* amorphous Ga-Zn oxide (Ga:Zn = 2:1), Ga atom (bonded to 4 O; 3.42 Å from the defect) at an O vacancy holding one H (charge +1; as H on metal; the missing O was bonded to 2 Ga and 1 Zn; nearest metals Ga at 2.1 Å, Zn at 2.4 Å, Ga at 2.5 Å, Ga at 2.6 Å and Zn at 3.2 Å): LAK on r2SCAN geometries (remark: such values missed their lab check; a learned potential made the glass) quadrupole coupling C_Q of ⁷¹Ga 20.9 MHz
* amorphous Ga<sub>2</sub>O<sub>3</sub>, Ga atom (bonded to 4 O at 1.78 to 1.96 Å), melt-quench model no. 6, without defects: r2SCAN with semicore states (remark: such values missed their lab check; a learned potential made the glass) quadrupole coupling C_Q of ⁷¹Ga 36.8 MHz
* amorphous Ga-Zn mixed oxide with a molar Ga-to-Zn ratio of 1:1, Ga atom (bonded to 4 O; 3.76 Å from the defect) at an O vacancy (charge 0; the missing O was bonded to 1 Ga and 2 Zn; nearest metals Ga at 1.5 Å, Zn at 1.6 Å, Zn at 1.7 Å, Zn at 3.5 Å and Zn at 3.6 Å): LAK on r2SCAN geometries (remark: such values missed their lab check; a learned potential made the glass) quadrupole coupling C_Q of ⁷¹Ga 14.7 MHz
* amorphous In-Ga-Zn oxide (In:Ga:Zn = 1:4:1), Ga atom (bonded to 4 O; 3.80 Å from the defect) at an O vacancy (charge +2; the missing O was bonded to 1 In, 1 Ga and 1 Zn; nearest metals Zn at 2.2 Å, In at 2.4 Å, Ga at 2.7 Å, Ga at 3.2 Å and Ga at 3.8 Å): DFT (r2SCAN) (remark: such values missed their lab check; a learned potential made the glass) quadrupole coupling C_Q of ⁷¹Ga 11.9 MHz, field-gradient asymmetry η 0.51
* amorphous In-Ga mixed oxide with a molar In-to-Ga ratio of 1:2, Ga atom (bonded to 4 O; 3.16 Å from the defect) at interstitial H (charge -1; as H on metal; nearest metals In at 1.9 Å, In at 2.0 Å, Ga at 3.2 Å, Ga at 3.2 Å and In at 3.5 Å): DFT (r2SCAN) (remark: such values missed their lab check; a learned potential made the glass; usually not the lowest form at this charge; includes a lasting rearrangement of the glass; the sign means little, as η is near 1) quadrupole coupling C_Q of ⁷¹Ga -13.6 MHz, field-gradient asymmetry η 0.92
* amorphous indium gallium zinc oxide with an atomic ratio of In:Ga:Zn = 2:3:1, Ga atom (bonded to 5 O; 3.62 Å from the defect) at an O vacancy (charge +2; the missing O was bonded to 2 In, 1 Ga and 1 Zn; nearest metals In at 2.0 Å, Zn at 2.0 Å, In at 2.4 Å, Ga at 2.6 Å and Ga at 3.6 Å): LAK on r2SCAN geometries (remark: such values missed their lab check; a learned potential made the glass) quadrupole coupling C_Q of ⁷¹Ga -12.8 MHz
* amorphous Ga-Zn mixed oxide with a molar Ga-to-Zn ratio of 5:1, Ga atom (bonded to 5 O; to 4 O without the defect; 3.47 Å from the defect) at an O vacancy holding one H (charge -1; as H on metal; the missing O was bonded to 3 Ga; nearest metals Ga at 1.8 Å, Ga at 1.8 Å, Ga at 1.9 Å, Zn at 3.6 Å and Ga at 3.6 Å): HSE06 on r2SCAN geometries (remark: such values missed their lab check; a learned potential made the glass; metals trap two of the electrons) quadrupole coupling C_Q of ⁷¹Ga -9.2 MHz
* amorphous In-Ga mixed oxide with a molar In-to-Ga ratio of 1:5, Ga atom (bonded to 4 O; to 5 O without the defect; 2.15 Å from the defect) at an O vacancy holding one H (charge +1; as H on metal; the missing O was bonded to 3 Ga; nearest metals Ga at 1.8 Å, Ga at 2.0 Å, Ga at 2.1 Å, Ga at 3.1 Å and Ga at 3.6 Å): HSE06 on r2SCAN geometries (remark: such values missed their lab check; a learned potential made the glass) quadrupole coupling C_Q of ⁷¹Ga -21.2 MHz
* amorphous indium gallium zinc oxide with an atomic ratio of In:Ga:Zn = 3:2:1, Ga atom (bonded to 4 O; 2.61 Å from the defect) at interstitial H (charge -1; as a hydroxyl; nearest metals In at 2.5 Å, In at 2.6 Å, Ga at 2.6 Å, In at 2.6 Å and In at 2.8 Å): DFT (r2SCAN) (remark: such values missed their lab check; a learned potential made the glass; it may ionize in a larger cell; metals trap two of the electrons, and in HSE06 such forms are almost never as stable as charge +1) quadrupole coupling C_Q of ⁷¹Ga 17.6 MHz, field-gradient asymmetry η 0.58
* amorphous In-Ga mixed oxide with a molar In-to-Ga ratio of 2:1, Ga atom (bonded to 5 O; 3.79 Å from the defect) at an O vacancy (charge 0; the missing O was bonded to 1 In and 2 Ga; nearest metals In at 1.5 Å, Ga at 1.9 Å, In at 3.2 Å, Ga at 3.2 Å and Ga at 3.4 Å): HSE06 on r2SCAN geometries (remark: such values missed their lab check; a learned potential made the glass; includes a lasting rearrangement of the glass) quadrupole coupling C_Q of ⁷¹Ga 14.7 MHz
* amorphous indium gallium zinc oxide with an atomic ratio of In:Ga:Zn = 1:3:6, Ga atom (bonded to 4 O at 1.84 to 1.88 Å), melt-quench model no. 6, without defects: LAK on r2SCAN geometries (remark: such values missed their lab check; a learned potential made the glass; the sign means little, as η is near 1) quadrupole coupling C_Q of ⁷¹Ga 14.0 MHz